First-principles data

When the (010) surface of Nb3WSi8 [Immm] (12.2 Å film) is calculated with PBE, the E_surf is 1.9 J/m².